Relaxed structures from a DFT study of the reaction SiH2I2* → SiHI2* + H* on Si-terminated MnP-type RhSi(011) (axes b < a < c) precovered with 8.8 Cl per nm²

They can include metastable forms and reference structures, such as a clean host or a free molecule. Learned potentials proposed many of the starting structures, and made any amorphous part.

A slab (Cl14Rh48Si48), relaxed in rev-vdW-DF2 with the first 48 atoms held:
110
Lattice="13.2151 0 0 -5.5688 11.9845 0 0 0 25" pbc="T T F"
Si 12.645 1.027 6
Si 5.431 1.414 6
Si 7.949 4.023 6
Si 0.735 4.41 6
Si 3.253 7.019 6
Si 9.255 7.406 6
Si -1.443 10.016 6
Si 4.559 10.403 6
Rh 10.353 0.718 6.726
Rh 1.421 2.201 6.726
Rh 5.657 3.714 6.726
Rh 9.94 5.197 6.726
Rh 0.961 6.71 6.726
Rh 5.244 8.194 6.726
Rh -3.735 9.707 6.726
Rh 0.548 11.19 6.726
Rh 3.475 0.243 6.992
Rh 7.711 1.756 6.992
Rh -1.221 3.239 6.992
Rh 3.015 4.752 6.992
Rh 7.298 6.235 6.992
Rh -1.681 7.748 6.992
Rh 2.602 9.231 6.992
Rh 6.838 10.744 6.992
Si 3.701 2.543 7.718
Si 9.702 2.93 7.718
Si -0.995 5.539 7.718
Si 5.006 5.926 7.718
Si 7.524 8.535 7.718
Si 0.31 8.922 7.718
Si 2.828 11.531 7.718
Si -4.386 11.918 7.718
Si 0.161 2.173 8.795
Si 6.162 2.559 8.795
Si 8.68 5.169 8.795
Si 1.466 5.556 8.795
Si 3.984 8.165 8.795
Si -3.23 8.552 8.795
Si -0.712 11.161 8.795
Si 5.289 11.548 8.795
Rh 6.848 0.35 9.521
Rh 11.084 1.863 9.521
Rh 2.152 3.346 9.521
Rh 6.388 4.859 9.521
Rh -2.544 6.343 9.521
Rh 1.692 7.856 9.521
Rh 5.975 9.339 9.521
Rh -3.004 10.852 9.521
Rh 4.248 1.417 9.734
Rh -0.95 8.93 9.712
Rh 8.447 2.935 9.785
Rh -0.458 4.4 9.791
Rh 3.752 5.931 9.789
Rh 8.047 7.382 9.755
Rh 3.362 10.398 9.798
Rh 7.571 11.925 9.803
Si 9.098 0.729 10.523
Si 1.964 1.07 10.482
Si 4.403 3.717 10.509
Si 10.48 4.076 10.514
Si -0.284 6.728 10.465
Si 5.78 7.068 10.507
Si 8.235 9.71 10.513
Si 1.072 10.05 10.508
Si 5.625 0.381 11.644
Si 11.637 0.822 11.615
Si 0.952 3.384 11.604
Si 6.93 3.79 11.592
Si 9.494 6.437 11.646
Si 2.25 6.79 11.596
Si 4.798 9.419 11.609
Si -2.424 9.796 11.696
Rh 3.312 0.149 12.182
Rh -1.689 7.567 12.162
Rh 7.619 1.578 12.29
Rh -1.354 3.115 12.327
Rh 2.924 4.567 12.294
Rh 7.176 6.097 12.266
Rh 2.492 9.069 12.308
Rh 8.814 8.61 12.438
Rh 6.769 10.59 12.351
Rh 0.698 1.149 12.498
Rh 5.002 2.621 12.486
Rh 9.189 4.137 12.454
Rh 0.315 5.608 12.468
Rh 4.531 7.142 12.489
Rh -0.148 10.122 12.455
Rh 4.13 11.617 12.508
Si 9.811 1.982 13.345
Si 5.112 4.957 13.344
Si -1.96 5.353 13.295
Si 0.391 7.93 13.31
Si 6.591 8.251 13.303
Si -4.12 10.924 13.288
Si 1.863 11.223 13.336
Si 2.792 2.182 13.358
Cl 6.371 1.953 14.385
Cl -0.454 2.143 14.403
Cl 1.669 4.95 14.381
Cl 8.027 5.117 14.358
Cl 3.333 8.103 14.393
Cl 5.531 10.981 14.422
Cl -3.818 10.671 15.316
Cl 9.7 2.009 15.406
Cl 2.853 2.086 15.417
Cl 4.997 4.973 15.404
Cl -2.047 5.437 15.354
Cl 0.182 8.078 15.358
Cl 6.778 8.143 15.357
Cl 1.857 11.122 15.4
